Calculated properties

crystal, space group, case, functional, work function [eV]
TaOsP, No. 62, (111) surface, r2SCAN, 4.37
TaBeB, No. 194, (10-13) surface, r2SCAN, 4.37
LiGa2, No. 65, (311) surface, r2SCAN, 3.95
Ti2InN, No. 166, (10-17) surface, r2SCAN, 3.63
Ni4SiTe2, No. 166, "(0001) surface, NM calculation", r2SCAN, 4.54
TiV2N3, No. 166, (01-15) surface, r2SCAN, 3.89
PtTe, No. 166, (0001) surface, r2SCAN+D4, 4.43
Co3PtGa4, P4/mmm, (201) surface, r2SCAN, 4.84
copper manganese arsenide, No. 62, (110) surface, r2SCAN, 4.54
Sc6Mg2Zn, No. 139, (107) surface, LDA, 3.81
PtZn4, No. 87, (101) surface, r2SCAN, 4.22
CaLa2Si2S2, No. 166, (01-15) surface, r2SCAN, 3.38
LiCaZn3Al4, P4/mmm, (113) surface, PBEsol, 3.54
Sc2VMoC4, No. 166, (01-12) surface, r2SCAN, 2.94
Th4OsCSb2, No. 164, (10-10) surface, r2SCAN, 3.93
KZrS2, No. 166, (10-14) surface, r2SCAN, 2.69